With DFT-LDA, we obtain for cubic CoFe7 in Im-3m a net moment of 2.03 μB per atom.

Calculations on trigonal Fe2MnNi in P3m1 with DFT (PBE) (remark: doubtful) yield a net moment of 0.51 μB per atom.

Calculations on tetragonal Be3CoMnZn3 in P-4m2 (+4.5% shear strain between [110] and [001]) with DFT (PBE) yield a net moment of 0.26 μB per atom.

With DFT (PBEsol), we obtain for tetragonal CFeO2Sr in P4/mmm (+1.2% biaxial strain in the (100) plane) a net moment of 0.34 μB per atom.

With PW91, we obtain for monoclinic Co2NiPdPt2 in C2/m (at 6 GPa) a net moment of 0.91 μB per atom.

Calculations on Ag2FeF5 in I41/amd with DFT (r2SCAN) yield a net moment of 0.62 μB per atom.

With LAK, we obtain for CsCl-type MnPt (at 10 GPa) a net moment of 2.31 μB per atom.

Calculations on orthorhombic CoFe in Cmmm with revPBE yield a net moment of 2.24 μB per atom. When CoFe (CuZn type, Pm-3m) is measured, the saturation moment per atom is 2.35 μB (0 K, ordered state).